Within PET-MAD-S 1.6 (machine-learned potential), cubic MgTi3C (Pm-3m, No. 221) is found to have a bulk modulus B of 158 GPa. Within DFT (PBEsol), tetragonal W2Rh2CuAl3 (P4mm, No. 99) is found to have a bulk modulus B of 196 GPa. Within SevenNet-l3i5 (machine-learned potential), orthorhombic strontium metaborate (Cccm, No. 66) is found to have a bulk modulus B of 88 GPa. Within DFT (PBEsol), TaNbMoRh (F-43m) is found to have a bulk modulus B of 244 GPa. Within PET-MAD-S 1.6 (machine-learned potential), orthorhombic ordered Hf0.5Zr1.5CN (Pmmm, No. 47) is found to have a bulk modulus B of 209 GPa. Within DFT (PBEsol), orthorhombic La2RuCuZn4 (Amm2, No. 38) is found to have a bulk modulus B of 78 GPa. Within DFT (PBEsol), cubic PdAl2 (Fm-3m, No. 225) is found to have a bulk modulus B of 120 GPa. orthorhombic WCuAl (Imma, No. 74) was studied in EAM (force field), where its bulk modulus B equals 171 GPa. Within DFT (PBEsol), Li4BaAs2 (R-3m) is found to have a bulk modulus B of 38 GPa. cubic ordered Hf0.75Ti0.25RhP (P-43m, No. 215) was studied in PET-OMat-S (machine-learned potential), where its bulk modulus B equals 161 GPa. Within BLYP+D3(BJ)+SOC, rhombohedral SbAsN6 (R3, No. 146) is found to have a bulk modulus B of 98 GPa. rhombohedral ordered AlP0.5As0.25Sb0.25 (R3m, No. 160) was studied in PET-OMat-S (machine-learned potential), where its bulk modulus B equals 66 GPa. Within HSE06 hybrid DFT, triclinic NaICl (P1, No. 1) is found to have a bulk modulus B of 11 GPa. tetragonal Ba4LiZn (P4/mmm, No. 123) was studied in HSE06 hybrid DFT, where its bulk modulus B equals 11 GPa. Within GFN1-xTB (tight binding), monoclinic ordered AlP0.4Sb0.2As0.4 (C2, No. 5) is found to have a bulk modulus B of 70 GPa. Within PET-OMAD-S (machine-learned potential), orthorhombic Y2S2Se (Immm, No. 71) is found to have a bulk modulus B of 53 GPa. tetragonal Sr2FeO2F2 (I4/mmm, No. 139) was studied in HSE06 hybrid DFT, where its bulk modulus B equals 95 GPa. Within DFT (PBEsol), rhombohedral W2GaC (R3m, No. 160) is found to have a bulk modulus B of 217 GPa. orthorhombic TiGaSi (Cmcm, No. 63) was studied in DFT (PBEsol), where its bulk modulus B equals 129 GPa. In4Te3N (Pm-3m) was studied in DFT (PBEsol), where its bulk modulus B equals 54 GPa. KB2AsO6 (R-3) was studied in DFT (PBEsol), where its bulk modulus B equals 71 GPa. Within DFT-LDA, cubic ScPtPdIn (F-43m, No. 216) is found to have a bulk modulus B of 162 GPa. Within HSE06 hybrid DFT, tetragonal CuAg2Sn (I4/mmm, No. 139) is found to have a bulk modulus B of 86 GPa. Within DFT (PBEsol), trigonal Co2Zn2Ge (P-3m1, No. 164) is found to have a bulk modulus B of 151 GPa. Within HISS, rhombohedral Mg2RuIn3 (R-3m, No. 166) is found to have a bulk modulus B of 83 GPa. Within DFT (PBEsol), orthorhombic Rb2CuAuC4 (Pmmm, No. 47) is found to have a bulk modulus B of 32 GPa. Within DFT (PBEsol), hexagonal Mo3As2P (P-62c, No. 190) is found to have a bulk modulus B of 213 GPa. rhombohedral zinc metasilicate (R3c, No. 161) was studied in PET-OMAD-S+D3(BJ) (machine-learned potential), where its bulk modulus B equals 262 GPa. Experimentally, ZnSiO3 (ilmenite) has a bulk modulus of 216 GPa (K' assumed 4, static compression XRD). rhombohedral Ga3BP4 (R3m, No. 160) was studied in PET-MAD-S 1.6 (machine-learned potential), where its bulk modulus B equals 94 GPa. Within SevenNet-l3i5 (machine-learned potential), Mg2Pd3Si (R-3m) is found to have a bulk modulus B of 119 GPa. Within DFT (PBEsol), ZnTaN2 (P4/mmm) is found to have a bulk modulus B of 289 GPa. MgBeSi2As4 (I-4) was studied in DFT (PBEsol), where its bulk modulus B equals 71 GPa.